Q: What does hybrid DFT (HSE06) give for the (100) surface of RbCaF3 in P4/mbm (12.5 Å film)?
A: The calculated band gap is 7.50 eV.
As measured, bulk RbCaF3 (Pm-3m) has a band gap of 10.9 eV.

Q: What does hybrid DFT (HSE06) give for the (100) surface plane of In1 Zr2 in C2/m (11.5 Å film)?
A: The calculated band gap is 0.00 eV.

Task: estimate the HSE12s result for the (11-20) surface plane of Bi1 Pt2 Sn1 in P-6m2 (4.2 Å film).
Answer: calculated band gap 0.00 eV

Task: estimate the HISS result for a (010) surface slab of Nb1 W1 (about 11 Å thick ({100} on the underlying cubic axes)).
Answer: calculated band gap 0.00 eV

Task: estimate the DFT (LDA) result for the (110) surface plane of Al1 Mg1 Pt2 in P4/mmm (10.2 Å film).
Answer: calculated band gap 0.00 eV

Q: What does hybrid DFT (HSE06) give for Ag3 As2 Cs3 in R-3m?
A: The calculated band gap is 2.08 eV.

Task: estimate the HISS result for the (100) surface plane of As2 In4 P1 Sb1 in I-42m (9.2 Å film).
Answer: calculated band gap 0.00 eV

Q: What does DFT (r2SCAN) give for the (110) surface plane of Al4 Ir3 Pt1 in P4/mmm (10.3 Å film)?
A: The calculated band gap is 0.00 eV.

Q: What does HSE12s+SOC give for the (100) surface plane of Ag2 Ca3 in P4/mbm (4.0 Å film)?
A: The calculated band gap is 0.00 eV.

Task: estimate the hybrid DFT (HSE06) result for the (001) surface plane of Au3 In2 Pd4 in C2/m (8.3 Å film).
Answer: calculated band gap 0.00 eV

Q: What does HSE12s give for the (100) surface plane of Co2 Cu1 Zr2 in P4/mbm (13.2 Å film)?
A: The calculated band gap is 0.00 eV.

Task: estimate the GW (G₀W₀@r2SCAN) result for a 2D sheet of Ag1 H1 S1 in Aem2 (2 layers).
Answer: calculated band gap 3.19 eV